## SiCl3⁻ + Co(CO) fragmentation channel in DEA to gaseous Co(SiCl3)(CO)
B2GP-PLYP-D3(BJ)//ωB97X-D3(BJ) results
remark: not checked against measurements
thermochemical threshold at 0 K: 0.38 eV

## gas-phase dissociative electron attachment e⁻ + nOctSH → CH2CH2CH2CH2CH2CH2SH⁻ (rearranged) + C2H5, parent molecule: 1-octanethiol
CCSD(T)//ωB97X-D3(BJ) results
remark: not checked against measurements
thermochemical threshold at 0 K: 1.15 eV

## gas-phase dissociative electron attachment e⁻ + CH3C≡CH → CH3CC + H⁻, parent molecule: propyne
r2SCAN-D4//ωB97X-D3(BJ) results
remark: not checked against measurements
thermochemical threshold at 0 K: 4.88 eV

## electron-impact ion-pair formation from gas-phase MoCl2Br giving MoCl2⁺ and Br⁻
CCSD(T)//ωB97X-D3(BJ) results
remark: not checked against measurements
thermochemical threshold at 0 K: 8.67 eV

## gas-phase reaction e + ZrF2(OH)2 → OH⁺ + ZrF2(OH) + 2e
PBE0-D3(BJ)//ωB97X-D3(BJ) results
remark: not checked against measurements
thermochemical threshold at 0 K: 18.29 eV

## the gas-phase dissociative ionization e⁻ + SiEtF3 → SiEtF2 + F⁺ + 2 e⁻
PBE0-D3(BJ)//ωB97X-D3(BJ) results
remark: not checked against measurements
thermochemical threshold at 0 K: 24.19 eV

## gas-phase dissociative electron attachment e⁻ + Ga(NMe2)2 → Ga(NMe2) + NMe2⁻
ωB97M-V//ωB97X-D3(BJ) results
remark: not checked against measurements
thermochemical threshold at 0 K: 0.48 eV

## dissociative electron attachment to gas-phase MoCl2Br2 yielding Cl⁻ and MoClBr2
PBE0-D3(BJ)//ωB97X-D3(BJ) results
remark: not checked against measurements
thermochemical threshold at 0 K: -0.06 eV